Simulation summary

Task: estimate the r²SCAN result for an O atom (bonded to 2 Ga and 1 Zn; 2.94 Å from the defect) at an O vacancy (charge 0; the missing O was bonded to 2 Ga and 1 Zn; nearest metals Ga at 1.6 Å, Zn at 1.6 Å, Ga at 1.7 Å, Zn at 3.1 Å and In at 3.3 Å) in amorphous InGaZnO₄ (remark: not checked against measurements; a learned potential made the glass; with the core hole its sign may differ).
Answer: initial-state O 1s core-level binding energy shift relative to the O average in the defect-free film 0.02 eV and initial-state oxygen 1s core-electron binding energy minus that of the same atom without the defect -0.11 eV

Q: What does r²SCAN give for wurtzite GaN with B on 8.33% of the cation sites ((0001) film at +3% biaxial strain, one quasi-random Ga44B4N48 cell, uniform polarization reversal through the layered hexagonal structure) (remark: not checked against measurements)?
A: The energy barrier to polarisation reversal, ΔE_b is 381.6 meV per formula unit and the ΔE(reversed − initial), same dopant site occupancy is -0.1 meV per formula unit.

Q: What does HSE give for oxygen-site carbon in beta-gallium oxide [C2/m, no. 12] (on the O site with 3 Ga neighbours at a mean 1.87 Å, net spin 1 μB at charge +5 and 0 μB at charge +4) (remark: it has rearranged away from the named sites; the same atoms are lower as another defect; an unsure charge correction)?
A: The configuration coordinate displacement ΔQ for the +5/+4 transition is 10.29 amu^½ Å and the peak atomic displacement for the +5/+4 charge-state pair is 1.09 Å.

Task: estimate the r2SCAN-D4//ωB97X-D3(BJ) result for F⁻ formation from gaseous GeFBr₃ by electron-induced ion-pair dissociation, leaving GeBr₃⁺ (remark: not checked against measurements).
Answer: thermochemical reaction threshold ΔE(0 K) 9.76 eV

Q: What does HSE06 + Boltzmann transport with a constant mean free path give for ScGe (scandium monogermanide) [Cmcm, no. 63] (r2SCAN structure, axes c < a < b) (remark: the same calculation in r2SCAN missed its lab check; so anisotropic that a polycrystal's value can lie far from the mean)?
A: The normal Hall coefficient at 295 K (low field along a, negative for n-type conduction) is -0.656 ×10⁻¹⁰ m³/C, the ordinary low-field Hall coefficient R_H for B ∥ b at 295 K (negative for electrons) is 1.76 ×10⁻¹⁰ m³/C, the 295 K low-field ordinary Hall coefficient (B along c, electrons negative, holes positive) is 6.71 ×10⁻¹⁰ m³/C and the orientation-averaged normal Hall coefficient at 295 K (low field, negative for n-type conduction) is 2.60 ×10⁻¹⁰ m³/C.

Task: estimate the RPBE ΔSCF on r2SCAN+rVV10 geometries result for a Ta atom (bonded to 5 F, and to Ni of the surface) of intact adsorbed TaF5 on pristine NiAl(110) (coverage 1.08 per nm²) (remark: not checked against measurements; less sure for a transition metal in a compound).
Answer: ΔE_B(Ta 4f7/2) relative to Ta bound to 5 F in TaF₅(g), with the adsorbate-free work function φ added to the Fermi-referenced E_B -5.18 eV

Q: What does PBE0-D3(BJ)/SMD//B3LYP-D4 give for HF-induced Si–H bond breaking in the SiGe model cluster Si(GeH₃)₂(SiH₃)–H in water (3 further explicit waters, etchant at 1 mol/L, associative path) (remark: this method missed its lab check)?
A: The Gibbs free energy barrier at 25 °C (largest rise from the reactants or any preceding minimum) is 83.9 kJ mol⁻¹ and the log₁₀(k_TST/s⁻¹) per bond (25 °C, [etchant] = 1 M) is -1.9.

Q: What does HSE06 ΔSCF on r2SCAN+rVV10 geometries give for a C atom (in C6H18N3Sn; bonded to 3 H and N; one of 6 alike) of the adsorbed product of the step N-H* + Sn(NMe2)4 → N-Sn(NMe2)3* + HNMe2 on β-Si3N4(0001) with 6.0 NH2 and 6.0 NH per nm² (coverage 0.67 per nm²) (remark: not checked against measurements; the product may have lower forms)?
A: The C 1s binding energy shift with respect to C bound to 3 H and one N in gas-phase TDMASn is -0.94 eV.

Q: What does HSE06 ΔSCF on r2SCAN geometries give for S on O's site next to interstitial Li in wurtzite ZnO [P63mc] (charge +1, atom: Li with 3 O at 1.93 to 1.94 Å, 6 Zn at 2.42 to 2.50 Å and 1 S at 2.57 Å, part of the defect) (remark: such values missed their lab check, which had only other elements)?
A: The Li 1s binding energy minus that of lithium substituting for zinc in charge state -1 is 2.60 eV.

Task: estimate the RPBE-D3//r2SCAN+rVV10 result for RuO₄/α-cristobalite SiO₂(101) with 4.9 Si–CH₃ nm⁻² (coverage 0.61 per nm², intact) (remark: not checked against measurements; at best metastable, as a reacted form is lower in r2SCAN+rVV10).
Answer: ΔE_ads (negative means binding) -0.38 eV

Q: What does HSE give for N on O's site in amorphous In-Ga-Zn oxide (In:Ga:Zn = 1:4:1) (at an O site originally bonded to Ga at 1.83 Å, Ga at 1.87 Å, In at 2.25 Å) (remark: a learned potential made the glass; not checked against measurements, and a related check on crystals missed; the RPA puts such levels lower in energy; one site in one model)?
A: The E_CBM - E(+/-) is 1.23 eV.

Q: What does HSE06 on r2SCAN+rVV10 geometries give for a free-standing (01-11) film of 6 cation layers cut from hexagonal (P-3m1) La2O3 (indexed on a 3.9 × 3.9 × 6.1 Å cell, at -2% biaxial strain, bare) (remark: not checked against measurements; the k-mesh can miss a band edge)?
A: The E_ea relative to the bulk conduction-band edge (mean of both sides) is 0.72 eV.

Q: What does r2SCAN+rVV10 give for a shorted capacitor of tetragonal (P4mm) BaTiO3 (001) between Cr(001) electrodes (17 cation planes thick, ending in BaO, bcc Cr strained to fit the film, abrupt single-domain model, polarity named as it started, planes counted from the interface that the polarization points away from) (remark: not checked against measurements; the film lost most of its polarization as it relaxed)?
A: The cation–anion polar displacement along the film normal in cation plane 7 is 0.09 Å, the cation–anion polar displacement along the film normal in cation plane 8 is 0.08 Å, the cation–anion polar displacement along the film normal in cation plane 9 is 0.03 Å, the cation–anion polar displacement along the film normal in cation plane 10 is -0.01 Å, the cation–anion polar displacement along the film normal in cation plane 11 is -0.05 Å and the cation–anion polar displacement along the film normal in cation plane 12 is -0.10 Å.

Q: What does PBE0-D3(BJ)//ωB97X-D3(BJ) give for F⁻ formation from gaseous ZnF(OH) by electron-induced ion-pair dissociation, leaving Zn(OH)⁺ (remark: not checked against measurements)?
A: The thermochemical reaction threshold ΔE(0 K) is 10.59 eV.

Task: estimate the RPBE result for an In dangling bond (backed by two P and one O) near the interface of Al2O3 on In-terminated InP(001) (0.5 Å into the InP from interface 1, the upper cation-terminated (001) face of InP against Al2O3, total charge 0, reaction: In• + H2 → In-H + H) (remark: one path at one site in one model; the released atom ends up bonded, not free; not checked against measurements).
Answer: initial-state energy on the reaction path, measured from the bare neutral dangling bond and isolated H₂ 0.25 eV, apparent activation energy relative to the separated neutral dangling bond and gas-phase H₂ 1.52 eV and ΔE(∞), reactants and products each at infinite separation 2.05 eV

Task: estimate the r2SCAN+rVV10 result for a free-standing (111) film of 5 cation layers cut from monoclinic (P21/c) Hf0.5Zr0.5O2 (Hf and Zr in alternate planes, with 1 × (3 O replaced by 2 N) on each face per 49 Å² cell) (remark: not checked against measurements).
Answer: mean bond length in cation plane 1 from the higher-E_vac surface 2.098 Å, mean bond length in cation plane 2 from the higher-E_vac surface 2.142 Å, mean bond length in cation plane 3 from the higher-E_vac surface 2.131 Å, mean bond length in cation plane 4 from the higher-E_vac surface 2.135 Å and mean bond length in cation plane 5 from the higher-E_vac surface 2.112 Å

Q: What does r2SCAN+rVV10 give for the reaction [C4H7O]* + Mo(CO)6 → [C4H7O]Mo(CO)5* + CO at a full inhibitor layer of butanal (bound by butanal → C4H7O* + ½ H2; 5.9 per nm²), less one molecule per cell, on pristine Mo(110) (1.54 nm² cell) (remark: not checked against measurements; a higher saddle may lie on the way; an unconfirmed saddle)?
A: The apparent activation energy relative to the separated reactants is 2.35 eV and the ΔE‡ (from the adsorbed state) is 2.79 eV.

Task: estimate the harmonic transition-state theory on optB88-vdW//rev-vdW-DF2 result for *CH₃CCH → *CH₃CC + *H on RuAl(100) (Al-terminated) (remark: the same calculation in rev-vdW-DF2 missed its lab check on barriers).
Answer: log10 of the reverse rate constant in s⁻¹ at 300 °C, per site at unit coverages 7.9 and log10 of the reaction probability per gas-surface collision at 300 °C 0.0

Task: estimate the DD-r2SCAN result for the fluorine–vacancy complex (F_C–V_Si) in 4H-silicon carbide (in its lowest form at each charge) (remark: not checked against measurements).
Answer: minimum principal component of the elastic dipole tensor, charge state -1, Fermi level at the valence band maximum (positive for expansion) 3.8 eV, middle of the three eigenvalues of the elastic dipole P, charge state q = -1, Fermi level pinned at the VBM, P > 0 for expansion 4.1 eV and P_max(q = -1, E_F = E_VBM), largest eigenvalue of the elastic dipole tensor (positive = expansion) 10.8 eV

Task: estimate the harmonic transition-state theory on RPBE//rev-vdW-DF2 result for the reaction COOH* → CO2* + H* on Pt(111).
Answer: log10 of the rate constant of the forward reaction in s⁻¹ at 200 °C 8.9, log10 of the rate constant of the forward reaction in s⁻¹ at 300 °C 9.8, log10 of the rate constant of the forward reaction in s⁻¹ at 400 °C 10.4 and log10 of the reverse rate constant in s⁻¹ at 300 °C, per site at unit coverages 2.5

Q: What does HSE give for interstitial O near the interface of amorphous SiO2 on amorphous InGaZnO4 (model 2) (1.1 Å into the amorphous InGaZnO4 from interface 2, bonded to 2 In + 1 Zn at charge +2, bonded to 2 In + 1 Zn at charge -2, Fermi level at the VBM of amorphous InGaZnO4, against O2 molecules) (remark: one site in one model; the defect moves or rebonds away from this site; not checked against measurements)?
A: The ΔH_f (q = +2) is -1.11 eV, the ΔH_f (q = +1) is -0.68 eV and the ΔH_f (q = 0) is 0.51 eV.

Task: estimate the GGA-PBEsol result for a freestanding (100) thin film (t = 0.52 nm) of Co (cobalt) [Fm3̄m, no. 225] (3 atomic layers) (remark: not checked against measurements).
Answer: energy per atom relative to the bulk crystal at 0 K 0.747 eV atom⁻¹ and excess energy normalized by the nominal surface area at 0 K 2.99 J/m^2

Task: estimate the HSE06 at r2SCAN's lattice result for gallium-site boron in GaN (gallium nitride) (charge 0, C3v symmetry, local vibrational mode: the 2nd highest of 4, degenerate) (remark: may lie within the host's longitudinal optical band).
Answer: vibrational frequency in the harmonic approximation 771 cm-1

Task: estimate the r2SCAN-D4//PBE0-D3(BJ) result for the gas-phase reaction Mo(acac)3 + NH3 → Mo(NH2)(acac)2 + Hacac (acac: acetylacetonato) (remark: not checked against measurements; the saddle lies below the separated products; the barrier from the reactants' complex may be much higher).
Answer: enthalpy of activation at 298 K (one step, relative to separated reactants) 136.3 kJ mol⁻¹